Simulation summary

At the r2SCAN+U level, Ra2ScWO6 (R-3m) shows an energy above the hull (EAH) of 0.0 meV per atom and a density of 9.02 g/cm^3.